First-principles data

formula	symmetry	system	method	remark	result
gas-phase dissociative ionization e⁻ + ZnMe(hmds) → ZnMe⁺ + hmds + 2 e⁻	-	hmds: bis(trimethylsilyl)amido	r²SCAN-D4//ωB97X-D3(BJ)	not checked against measurements	0 K thermochemical limit for the reaction 11.31 eV
baddeleyite (ZrO₂)	-	(Hᵢ + Y_Zr) complex, charge 0, C1 symmetry, local vibrational mode: the 2nd highest of 2, a bend or wag of H across its bond to O	PBEsol at r²SCAN's lattice	-	harm. freq. 859 cm-1
Al(CH₃CH(CH₂)CH₃)3* + TiCl₄* → Al(CH₃CH(CH₂)CH₃)3Cl* + TiCl₃* on the Al-terminated Al₃Ti(110) surface	-	-	rev-vdW-DF2	the saddle is only one stage's, and another may be higher; DFT didn't follow the whole path	d_TS(Ti-Cl), breaking bond 4.56 Å; transition-state Al–Cl distance for the bond being formed 2.41 Å; absolute value of the transition-state imaginary frequency, frozen slab 37 cm-1; net QTAIM charge on the adsorbate in the transition state -1.81 e; ΔZPE‡ (forward) -0.07 eV
wurtzite AlN	P63mc	Zn on Al's site, net spin 1 μB at charge 0 and 0 μB at charge -1	r2SCAN meta-GGA	such barriers missed their lab check, and real ones can be far lower	nonradiative hole capture barrier in the Marcus approximation, charge state -1 before capture 0.00 eV
3C-SiC (space group F-43m) with 1.56% of the C atoms replaced by Sn (7.6×10²⁰ cm⁻³)	-	periodic array of neutral dopants, at the undoped r2SCAN lattice, no spin-orbit coupling	HSE06 on r²SCAN geometries	not checked against measurements	calculated mean energy of the lowest impurity band in the gap (above the valence band edge) 0.62 eV; calculated bottom of the lowest impurity band in the gap (above the valence band edge) 0.52 eV; calculated top of the lowest impurity band in the gap (above the valence band edge) 1.22 eV; filling of the lowest impurity band in the gap 100 %; share on Sn of the lowest impurity band in the gap 36 %; share on Sn's neighbors of the lowest impurity band in the gap 22 %
Co (0001), bare	-	MoO2Cl2 adsorbed on a full inhibitor layer of (dimethylamino)trimethylsilane (bound by SiMe3(NMe2) → SiC5H14N* + ½ H2; 2.0 per nm²), 1.47 nm² cell	transition-state theory on r²SCAN+rVV10	not checked against measurements; with estimated vibrations	activation energy of non-dissociative desorption at 400 °C (Arrhenius) 2.65 eV; lg(A/s⁻¹) for desorption of the undissociated molecule, T = 400 °C 17.2; common logarithm of k_des in s⁻¹ for the molecularly adsorbed species leaving intact at 250 °C -8.4; common logarithm of k_des in s⁻¹ for the molecularly adsorbed species leaving intact at 400 °C -2.7; common logarithm of k_des in s⁻¹ for the molecularly adsorbed species leaving intact at 550 °C 0.9
reaction Ru(dmpd)* + H* → Ru* + Hdmpd* on Ru(10-15)	-	Hdmpd: 2,4-dimethyl-1,3-pentadiene, dmpd: 2,4-dimethylpentadienyl	r²SCAN+rVV10//rev-vdW-DF2	the same calculation in rev-vdW-DF2 missed its lab check; the saddle is only one stage's, and another may be higher; DFT didn't follow the whole path	activation energy relative to the separately adsorbed reactants 1.33 eV
AlCl₃ on a-Al₂O₃ with 7.2 F per nm²	-	coverage 0.90 per nm², intact	HSE06-D3//r²SCAN+rVV10	not checked against measurements; one small patch, and a learned potential made the glass; the surface is metastable, as it has a lower form; a bond of the surface opens	binding energy relative to ½ Al₂Cl₆ (negative = more stable than ½ Al₂Cl₆) -1.33 eV
RuSi	Pm3̄m, cubic	Ru_Si	LAK + defect scattering theory	not checked against measurements	residual resistivity increase per at.% of defects, dilute limit 25.7 μΩ cm per at.%
amorphous In-Ga oxide (In:Ga = 3:1)	-	O atom (bonded to 2 In and 1 Ga at 1.84 to 2.13 Å), defect-free, quenched sample 1	r²SCAN with semicore states	such values missed their lab check; a learned potential made the glass	NQCC C_Q for ¹⁷O 3.92 MHz
bond scission in adsorbed SiClF yielding SiCl* + F* on the Si/Ti-terminated (131) plane of the C54 polymorph of TiSi₂ (Miller indices for a < b < c)	-	-	optB88-vdW//rev-vdW-DF2	the same calculation in rev-vdW-DF2 missed its lab check	activation energy from the adsorbed reactant 0.16 eV
dimerized Si(100)-(2×1) surface saturated with one Cl atom per dimer atom	-	Ge2H6 adsorbed, 1.18 nm² cell, gas at 10 Pa	transition-state theory on HSE06-D3(BJ)//r²SCAN+rVV10	not checked against measurements	log10 θ_eq of the intact molecule at 250 °C, neglecting reactions -9.0
electron-induced dipolar dissociation of gaseous SiCl₂(OH₂) into Cl⁻ and SiCl(OH₂)⁺	-	-	PBE0-D3(BJ)//ωB97X-D3(BJ)	not checked against measurements	0 K thermochemical limit for the reaction 7.24 eV
TiO₂:Al,H (rutile, 2 Al_Ti + 2 H_i in 8 f.u.)	-	lowest arrangement found, stress-free, space group P1	r²SCAN+rVV10	not checked against measurements	O contribution to the valence band maximum 0.97; CBM Ti fraction 0.92; CBM O fraction 0.07
amorphous multicomponent oxide with In, Ga and Zn cations in a mole ratio of 2:1:1	-	99 O atoms, defect-free, quenched sample 3	r2SCAN meta-GGA	not checked against measurements; a learned potential made the glass	mean initial-state O 1s core-level shift (CLS) of the 7 sites with 3 In and 1 Ga nearest neighbours, relative to the mean binding energy of all O sites 0.06 eV; mean initial-state O 1s core-level shift (CLS) of the 8 sites with 3 In and 1 Zn nearest neighbours, relative to the mean binding energy of all O sites 0.04 eV; average initial-state O 1s binding energy shift of the 9 atoms coordinated by 4 In, relative to the average over all O atoms 0.04 eV; mean initial-state O 1s core-level shift (CLS) of the 6 sites with 1 In and 2 Ga nearest neighbours, relative to the mean binding energy of all O sites -0.09 eV; average O 1s binding energy of the 3 atoms bound to 1 In, 2 Ga and 1 Zn relative to that of all O atoms (initial-state approximation) 0.11 eV; average O 1s binding energy of the 12 atoms bound to 1 In, 1 Ga and 1 Zn relative to that of all O atoms (initial-state approximation) -0.24 eV
adsorbed SbCl₃ on alpha-cristobalite SiO₂(101), 4.9 single SiOH/nm²	-	coverage 0.61 per nm², intact	r²SCAN+rVV10	-	q_ads (Bader, net) 0.00 e; shift in the local vacuum level above the surface upon adsorption 0.46 eV